Calculated properties

With DFT (r2SCAN), we obtain for orthorhombic PbHg<sub>2</sub>Se<sub>2</sub>Te (space group Immm) (same cell size and shape as PbCd<sub>2</sub>Se<sub>2</sub>Te) a computed VBM–CBM gap of 0.00 eV.
With DFT (PBEsol), we obtain for monoclinic Cu<sub>2</sub>As<sub>2</sub>O<sub>7</sub> (space group C2/m) (ε_[001] = -1.6%, uniaxial) an electronic DOS in a window of about ±0.4 eV centered on the Fermi energy of 0.244 states/eV per atom, a spin polarization near the Fermi level of 0.74 %, a max. atomic spin moment m<sub>s</sub> of 0.552 Bohr magnetons, an energy relative to the unstrained structure of 0.779 meV atom⁻¹ and a σ<sub>uniaxial</sub> (tensile > 0) of -1.044 GPa.
With PET-OMat-S (machine-learned potential), we obtain for trigonal PtAuSb<sub>2</sub> (space group P-3m1) a VRH shear modulus G of 22.64 GPa, a VRH Young's modulus of 62.66 GPa, a C<sub>11</sub> of 121.5 GPa, a C<sub>12</sub> of 74.32 GPa, a C<sub>13</sub> of 62.34 GPa and a C<sub>33</sub> of 172.5 GPa.
Calculations on orthorhombic C<sub>2</sub>H<sub>10</sub>N<sub>2</sub>Te<sub>5</sub> (space group P2<sub>1</sub>2<sub>1</sub>2) with rVV10 yield an average volume per atom of 15.4 Å^3/atom.